## the transition state of the gas-phase ligand exchange PtCl2(CO)2 + In(CH3)3 → Pt(CH3)Cl(CO)2 + In(CH3)2Cl, singlet path
ωB97X-D3(BJ) results
In-Cl distance (forming bond): 2.59 Å
In-Cl Mayer bond order (forming bond): 0.31